| Formula | Symmetry | Case | Method | Remark | Result |
|---|---|---|---|---|---|
| SiGe13 | I-4m2, no. 119 | - | PBEsol | - | elastic constant C44 60.74 GPa; Poisson's ratio (Hill average) 0.210; Vickers hardness (empirical estimate) 7.498 GPa; longitudinal speed of sound in a polycrystal 5.149 km/s; transverse speed of sound in a polycrystal 3.120 km/s; elastic Debye temperature 363.1 K |
| LiBC | P-6m2 | - | PBEsol | - | formation energy -0.38 eV per atom |
| Hf2Mn3Fe | R-3m | - | HSEsol | - | computed band gap 0.00 eV |
| Rb2SnH6 | Fm-3m | - | LDA+SOC | - | computed band gap 1.01 eV |
| Bi2Sr2O7 | Imma, no. 74 | - | PBEsol | - | volume 15.1 Å³ per atom |
| Sn3ZnMg2O6 | Fmm2, no. 42 | - | r2SCAN | - | highest zone-centre vibration of the computed cell 621.9 cm⁻¹; energy of mixing from MgSnO2 and ZnSnO2 in the I4mm structure 6.899 meV/atom |
| GaInPAs | R3m, no. 160 | - | HSE06 | - | formation energy -0.38 eV per atom |
| GaPOSe2S | P1, no. 1 | - | r2SCAN | - | hole mass (harmonic mean over directions) 1.478 m_e; highest zone-centre vibration of the computed cell 967.6 cm⁻¹; energy of mixing from GaPOS3 and GaPOSe3 in the P1 structure -0.480 meV/atom |
| InAgCsFrCl6 | F-43m, no. 216 | - | PBEsol | - | shear modulus (Hill average) 11.97 GPa; Young's modulus (Hill average) 31.95 GPa; highest zone-centre vibration of the computed cell 272.0 cm⁻¹; energy of mixing from Fr2AgInCl6 and Cs2AgInCl6 in the Fm-3m structure 0.147 meV/atom; Poisson's ratio (Hill average) 0.335; longitudinal speed of sound in a polycrystal 3.214 km/s |
| Zn6S2Te3Se | Cm | - | r2SCAN | - | hole mass (harmonic mean over directions) 0.281 m_e; shear modulus (Hill average) 28.07 GPa; Young's modulus (Hill average) 72.61 GPa; Poisson's ratio (Hill average) 0.293; longitudinal speed of sound in a polycrystal 4.304 km/s |
| Bi3AlIn4Sb2 | C2, no. 5 | - | LDA | doubtful: it includes the strain energy of another functional's geometry | energy of mixing from In4AlSb5 and In4AlBi5 in the I-4 structure 1.952 meV/atom |
| MgZnO2 | Pmn21 | -0.8% biaxial strain in the (001) plane | rigid-ion Morse (force field) | - | volume 12.4 Å³ per atom |
| Sn2InPdBa | I4mm, no. 107 | - | SG4 | - | formation energy -0.67 eV per atom |
| F | P6_3/m, no. 176 | at 1 GPa | HSE06+D3 | - | computed band gap 6.63 eV |
| Cd2GeO4 | C2/m | on the lattice of Cd2SnO4 | SevenNet-l3i5+D3(BJ) (machine-learned potential) | without LO-TO splitting | highest zone-center phonon 594 cm⁻¹ |
| bismuthinite (Bi2S3) | Pnma | +1.5% biaxial strain in the (100) plane | MACE-MPA-0+D3(BJ) (machine-learned potential) | without LO-TO splitting | highest zone-center phonon 297 cm⁻¹ |
| CdBeSi2As4 | I-4, no. 82 | - | PET-OMAD-S (machine-learned potential) | - | formation energy -0.12 eV per atom |
| PtHfSr2O6 | C2/m, no. 12 | - | MACE-MPA-0 (machine-learned potential) | - | formation energy -2.62 eV per atom |
| GaLaSe2 | P2_1, no. 4 | - | PET-MAD-S 1.6 (machine-learned potential) | - | lowest optical phonon at the zone centre (negative if imaginary) 46.86 cm⁻¹ |
| RhMgSb | F-43m, no. 216 | - | PBEsol | - | elastic constant C44 35.05 GPa; Poisson's ratio (Hill average) 0.353; longitudinal speed of sound in a polycrystal 4.675 km/s; transverse speed of sound in a polycrystal 2.229 km/s; elastic Debye temperature 276.6 K |
| LiScBaSSe2 | Cmcm, no. 63 | - | PBEsol | without LO-TO splitting | highest zone-center phonon 450 cm⁻¹ |
| SnPbSi2 | R3m | - | HSE06 | - | density of states within about 0.4 eV of the Fermi level 0.145 states/eV per atom |
| pseudocubic Si3P4 | P-43m, no. 215 | +0.75% biaxial strain in the (110) plane | PBE0-1/3 | - | computed smallest direct gap 2.192 eV |
| AlFe | Imma, no. 74 | +3% biaxial strain in the (001) plane | HSE06 | doubtful: it relaxed to a cell whose proportions differ from the given one's by over 8% | magnetic moment 1.28 μB per atom |